DFT results

Q: What does vdW-DF2 give for ordered PdTe0.5Se1.5 in Pc (+1.5% biaxial strain in the (010) plane, other dimensions held)?
A: The theoretical E_gap is 0.00 eV.

Task: estimate the PBEsol result for MnGa2SbO8 in Cmmm.
Answer: density of states N(E) averaged over approximately EF ± 0.4 eV 0.261 states/eV per atom, spin polarisation near the Fermi level 72.79 %, polycrystalline shear modulus in the Voigt-Reuss-Hill approximation 94.79 GPa, VRH Young's modulus 246.2 GPa, max. atomic spin moment ms 1.966 Bohr magnetons and VRH Poisson's ratio 0.298